First-principles data

1. cesium lithium bismuth chloride (Cs2LiBiCl6) (space group Fm-3m), zirconium incorporated on the bismuth sublattice (Zr_Bi), 1 out of 4: DFT-r2SCAN lattice constant a 10.53 Å, mean distance from the doped site to its 6 nearest neighbours 2.563 Å, change in volume per atom -1.603 %
2. magnesium silver chloride (MgAgCl3) (space group R-3), neutral vacancy on the chlorine sublattice (V_Cl), 40-atom simulation cell: r²SCAN+D4 computed widest gap near the Fermi level 1.628 eV, computed gap between filled and empty levels 0.642 eV
3. In2PbF4 (space group I4/mmm), sheet, 1 layer: r²SCAN+rVV10 energy of formation -2.1 eV/atom
4. L21 ScAg2In, zinc incorporated on the silver sublattice (Zn_Ag), 1 out of 16: r²SCAN+SOC density of states within about 0.4 eV of the Fermi level 0.346 states/eV per atom
5. A15 Nb3Ge, gold incorporated on the niobium sublattice (Au_Nb), 1 out of 24: DFT-r2SCAN lattice constant a 5.145 Å, mean distance from the doped site to its 14 nearest neighbours 3.030 Å, change in volume per atom -0.130 %
6. BaSr7Ti8O24 (space group Pm-3m), Y substituting for Sr (site 3 of 3), 1 in 7: DFT-r2SCAN lattice constant a 7.834 Å, change in volume per atom -0.538 %
7. In7P2As2Sb3 (space group I-4m2), neutral As vacancy, 28-atom cell, from the pure elements: PET-OMat-S (machine-learned potential) defect formation energy 1.8 eV
8. Mg-Ta-Ir compound Mg2Ta2Ir3 (space group R-3m), platinum incorporated on the iridium sublattice (Pt_Ir) (11-fold site), 1 out of 12: DFT-PBEsol substitution energy -0.2 eV
9. Au8Sn (space group I4/mmm), (110) surface, 12.5 Å film: PBEsol+D3(BJ)-ATM work function 5.1 eV
10. Sc4Rh2NiGa (space group R-3m), (10-10) surface, 6.5 Å film: DFT-PBEsol work function 3.4 eV
11. SrLaAuSTe2 (space group Cmcm), neutral vacancy on the gold sublattice (V_Au), relative to the pure elements, supercell of 36 atoms: DFT-PBEsol defect formation energy 0.6 eV
12. Sc-Zr-In compound ScZrIn (space group P63/mmc), tin incorporated on the indium sublattice (Sn_In), 1 out of 12: PET-OMAD-S (machine-learned potential) substitution energy -0.8 eV
13. FeSn2 (space group I4/mcm): HSE12s (remark: not the ground state) density of states within about 0.4 eV of the Fermi level 0.378 states/eV per atom, spin polarisation near the Fermi level -6.30 %, largest spin moment on one atom 3.206 μB; vs expt.: ordered moment = 1.64 μB (C16 (CuAl2 type), for Fe, 5 K)
14. Heusler ScPd2In(1 1 0) surface (space group Fm-3m), 4.6 Å thick: HISS density of states within about 0.2 eV of the Fermi level 0.405 states/eV per atom
15. Nb-Pt-Al compound Nb6PtAl (space group Pm-3): N12-SX computed band gap 0.0 eV
16. Pd3Ni (space group C2/m): N12 density of states within about 0.4 eV of the Fermi level 1.594 states/eV per atom, spin polarisation near the Fermi level -37.72 %, largest spin moment on one atom 0.753 μB
17. potassium tantalum oxide (KTaO3) (space group C2/m), neutral vacancy on the oxygen sublattice (V_O) (site 2 of 3), 30-atom simulation cell: r²SCAN+rVV10 (remark: doubtful: differences from other cells or methods may come from unequal k-meshes, smearings or other settings) largest spin moment on one atom 0.429 μB
18. nickel gold tin antimonide (NiAuSnSb) (space group P3m1), (11-20) slab, 8.2 Å thick: DFT-HSE06 work function 4.7 eV
19. Ca-Cu-Sn compound CaCuSn (space group P4/nmm), manganese incorporated on the copper sublattice (Mn_Cu), 1 out of 8: DFT-PBEsol density of states within about 0.4 eV of the Fermi level 0.481 states/eV per atom, spin polarisation near the Fermi level 6.35 %, net spin moment of the cell 3.123 μB, largest spin moment on one atom 3.357 μB
20. Zr-Pd-Zn compound ZrPdZn11 (space group P-1): DFT-r2SCAN lattice constant a 5.067 Å, lattice constant b 6.635 Å, lattice constant c 6.641 Å
21. barium scandium sulfide (BaSc2S3) (space group P-3m1), (11-20) slab, 9.5 Å thick: DFT-r2SCAN computed band gap 0.0 eV
22. La-Rh-Au-Ga compound La2Rh3AuGa4 (space group P-4m2): WC density of states within about 0.4 eV of the Fermi level 0.746 states/eV per atom
23. AgBO2 (space group I-42d), (110) surface, 14.8 Å film: revTPSS ionization energy 5.6 eV
24. Ti-Au compound TiAu8 (space group I4/mmm): OFR2 density of states within about 0.4 eV of the Fermi level 0.679 states/eV per atom
25. magnesium silver aluminum selenide (Mg2AgAlSe4) (space group I-42m): MACE-MPA-0 (machine-learned potential) energy of formation -0.9 eV/atom
26. TaVSi2As2 (space group P4mm): HISS density of states within about 0.4 eV of the Fermi level 0.151 states/eV per atom
27. ordered Hf0.375Ti0.625N (space group R-3m), zirconium incorporated on the hafnium sublattice (Zr_Hf) (site 1 of 2), dopant: Zr, 11.1%: DFT-r2SCAN lattice constant a 3.079 Å, lattice constant c 60.32 Å, mean distance from the doped site to its 6 nearest neighbours 2.256 Å, change in volume per atom 0.136 %
28. calcium magnesium titanium oxide (CaMgTi2O6) (space group Pmn21): DFT-r2SCAN energy of formation -3.3 eV/atom
29. Sr-Ca-Ni-Zn compound SrCaNiZn (space group R3m), (11-20) slab, 4.2 Å thick: r²SCAN+rVV10 work function 2.7 eV
30. praseodymium manganese germanide (PrMnGe) (space group P4/nmm), (1 0 0) slab, 4.0 Å thick: DFT-r2SCAN (remark: doubtful: the cell isn't fully relaxed) surface energy 1.1 J/m2
31. Ta3MoS7Se (space group R3m), neutral S vacancy (site 4 of 7), 36-atom cell: rVV10 density of states within about 0.4 eV of the Fermi level 0.485 states/eV per atom
32. Sc-Sn compound Sc3Sn (space group Pm-3m), (1 1 1) slab, 7.7 Å thick: rev-vdW-DF2 density of states within about 0.2 eV of the Fermi level 1.741 states/eV per atom